Computed values

Q: What does r2SCAN meta-GGA give for NaCaMgSbTe (P3m1)?
A: The crystallographic density D_x is 3.75 g/cm3, the E_hull (compound itself excluded from the hull) is 73 meV/atom and the crystal binding energy relative to isolated atoms is 3.03 eV per atom.

Q: What does r²SCAN+U give for WSiO4 (Cc)?
A: The formation enthalpy is -2.4 eV per atom.

Q: What does r2SCAN meta-GGA give for an Y3Ni3InSb2(132) slab (Imm2) (without spin polarization)?
A: The surface formation energy is 1.2 J/m².

Q: What does r²SCAN+rVV10 give for a CuGaSi2As4(102) slab (I-4) (remark: may be polar)?
A: The surface formation energy is 1.0 J/m².

Task: estimate the phonons at Γ and the response to a field (r²SCAN+rVV10) result for MgSb2I2 (R3m) (temperature: 600, bands: hse06, carriers: electrons, doping: 19).
Answer: static relative permittivity supplied to AMSET 8.7 and effective polar optical phonon energy 24 meV

Task: estimate the r²SCAN+rVV10 result for NaMg2Bi2 (C2/m).
Answer: modulus of rigidity (G) 16 GPa and E-modulus 39 GPa

Task: estimate the strained cells' stresses (r²SCAN) result for GaAlN2 (Pmc21) (temperature: 300, bands: hse06, carriers: holes, doping: 19).
Answer: longitudinal elastic modulus (AMSET input) 367 GPa

Q: What does linear response in r²SCAN give for ScNb5C6 (P4/mmm) (spin-orbit: if heavy)?
A: The λ_ep is 0.96.